DFT results

compound & symmetry & theory & result \\
\hline
InBNAs & R3m & DFT-PBEsol & volume 15 Å³ per atom \\
ordered In$_{0.5}$Ga$_{0.5}$ & #119 & DFT-PBE & formation energy 0.1 eV per atom \\